Computed values

According to PBEsol, the Y2AgSe(001) surface (No. 63) (8.3 Å thick) has a calculated E_gap of 0.00 eV.
At the rev-vdW-DF2 level, the (110) surface of CaY2Ru (P4/mmm) (4.8 Å film) shows an electronic density of states near the Fermi level (within about 0.2 eV) of 1.060 states/eV per atom.
According to HSE06, Sc substituting for Nb in Ta2NbW5 (P-4m2) (1 in 4) has a substitution energy E_sub of 1.42 eV.
According to rVV10, a neutral Zr-on-Sn antisite defect (Zr_Sn) in Hf2ZrSn2Se10 (No. 164) (supercell size: 45 atoms, reference: pure elements) has a defect formation energy of -2.43 eV.
According to r2SCAN+SOC, Ag substituting for Mg in Ba2MgAl7 (P-4m2) (1 in 4) has an electronic density of states near the Fermi level (within about 0.4 eV) of 0.291 states/eV per atom.
According to HISS, the Ni6In2C(111) surface (No. 225) (13.0 Å thick) has a workfunction of 4.92 eV.
According to PBEsol, Ba2SrMnSO5 (No. 107) has a net magnetic moment μ of 0.10 μB per atom.
According to rMS-RPBEl, NaLiTiTeO6 (R3) (remark: doubtful: it includes the strain energy of another functional's geometry) has an enthalpy of formation of -1.87 eV/atom.
According to LDA, Zr replacing Te (Zr_Te) (6-fold site) in Te4O9 (No. 148) (1/8 substitution) (remark: doubtful: the moment doesn't fit the electron count, so bands are partly filled on this k-mesh) has a total spin magnetic moment of the cell of 1.407 μB and a largest on-site spin moment of 0.067 μB.
At the HSE06 level, the CoSe2(001) surface (No. 227) (11.9 Å thick) shows an electronic density of states near the Fermi level (within about 0.2 eV) of 0.433 states/eV per atom.
At the HSE06 level, Y6C2PS3 (No. 12) shows an electronic density of states near the Fermi level (within about 0.4 eV) of 0.142 states/eV per atom.
At the HSE06 level, MnFeB2 (No. 38) shows a calculated E_gap of 0.00 eV.
According to HISS, the (110) surface of WMn2Si (Fm-3m) (6.1 Å film) (remark: doubtful) has a workfunction of 4.67 eV.
According to PBEsol, the (001) surface of AgCu (P21/m) (17.9 Å film) has a calculated E_gap of 0.00 eV.
At the PBEsol level, a slab model of the (100) surface of BaPdSn3 (around 10 Å in thickness) shows a workfunction of 3.82 eV.
According to PET-MAD-S 1.6 (machine-learned potential), Sc4Cu3AuGa4 (No. 6) has an isotropic shear modulus μ (Hill approximation) of 48.05 GPa, a modulus of elasticity (Hill average) of 123.1 GPa, a maximum zone-centre vibrational frequency of the computational cell of 249.8 cm-1, an alloy formation enthalpy from the Pnma parent compounds ScCuGa and ScAuGa of 4.421 meV per atom, a Poisson's ratio (Voigt–Reuss–Hill average) of 0.281 and a speed of sound (longitudinal, polycrystalline) of 4.771 km s⁻¹.
At the optB88-vdW level, the Ag8Sn3(100) surface (No. 12) (4.5 Å thick) (remark: doubtful: it includes the strain energy of another functional's geometry) shows a surface energy σ of 0.83 J m⁻².
According to HSE06, the (100) surface of Gd2S3-type Sc2O3 (Pnma) (5.6 Å film) has a calculated E_gap of 5.15 eV. Measurements on bulk Sc2O3 (Ia-3) find a band gap of 6.0 eV (approximate).
At the r2SCAN level, the TiMo3(010) surface (No. 65) (9.0 Å thick) shows a nearest-neighbor distance averaged over all atoms of 2.682 Å, a vertical distance between the film's topmost and bottommost nuclei of 6.831 Å and a minimum interatomic distance of 2.663 Å.
According to HSE06, the (100) surface of Hg2SeTe (Pmn21) (9.0 Å film) has a valence band maximum below the vacuum level of 5.58 eV.
At the PBEsol level, the TiNiGeSi(100) surface (No. 31) (7.7 Å thick) shows a calculated E_gap of 0.00 eV.
According to SCAN+rVV10, a neutral Cl vacancy defect (Vac_Cl) in NaICl2 (No. 166) (28-atom host supercell) has a total spin magnetic moment of the cell of 1 μB and a largest on-site spin moment of 0.145 μB.
At the PET-MAD-S 1.6+D3(BJ) (machine-learned potential) level, FrSnAs (No. 186) shows an elastic stiffness c44 of 14.65 GPa, a Poisson's ratio (Voigt–Reuss–Hill average) of 0.274, a speed of sound (longitudinal, polycrystalline) of 2.791 km s⁻¹, an isotropic aggregate VS of 1.558 km s⁻¹ and an elastic-constant Debye temperature TD of 155.4 K.
At the HSE06 level, Ru4Ga (No. 87) shows a calculated E_gap of 0.00 eV.